{"formula": "NO2 adsorbed on silanol-terminated α-cristobalite SiO2(101), 4.9 single (non-geminal) silanols per nm²", "case": "coverage 0.61 × 10¹⁴ cm⁻², molecular state", "xc": "r2SCAN+rVV10", "remark": "this method missed its lab check", "adsorption energy E_ads (negative = exothermic) [eV]": -0.27}
{"formula": "ZrCl4 adsorbed on bare anatase TiO2(101)", "case": "coverage 0.86 per nm², intact", "xc": "RPBE-D3//r2SCAN+rVV10", "remark": "not checked against measurements", "adsorption energy E_ads (negative = exothermic) [eV]": -1.64}